Computed values

Calculations on a neutral scandium-site vacancy in tetragonal Ga6 La1 Sc1 in P4/mmm, no. 123 (32-atom cell) with SOGGA yield a density of states N(E) averaged over approximately EF ± 0.4 eV of 0.476 states/eV per atom.
With HSEsol, we obtain for an aluminum dopant on a silicon site in orthorhombic Co1 Si1 Zr1 in Pnma, no. 62 (1 in 8) a density of states N(E) averaged over approximately EF ± 0.4 eV of 0.441 states/eV per atom.
Calculations on a neutral Ga-on-Y antisite in YGa5Al in P4/mmm (28-atom cell) with MS-PBEl yield a density of states N(E) averaged over approximately EF ± 0.4 eV of 0.383 states/eV per atom.
Calculations on a gallium dopant on a tin site in trigonal Pt1 Sc6 Sn2 in P31m, no. 157 (1 in 12) with DFT-r2SCAN yield a density of states N(E) averaged over approximately EF ± 0.4 eV of 1.121 states/eV per atom.
Calculations on ZrWO4 in I41/amd with rev-vdW-DF2 yield a density of states N(E) averaged over approximately EF ± 0.4 eV of 0.682 states/eV per atom.
With DFT (LDA), we obtain for orthorhombic Ag2 Al5 Co2 Rh1 in Amm2, no. 38 a density of states N(E) averaged over approximately EF ± 0.4 eV of 0.361 states/eV per atom.
Calculations on tetragonal In1 Mg7 Sn2 in I4/mmm, no. 139 with DFT-r2SCAN yield a density of states N(E) averaged over approximately EF ± 0.4 eV of 0.223 states/eV per atom.
Calculations on Al substituting for As in a sheet of SnAsTe3 (1 in 7) with DFT-r2SCAN yield a density of states N(E) averaged over approximately EF ± 0.4 eV of 0.399 states/eV per atom.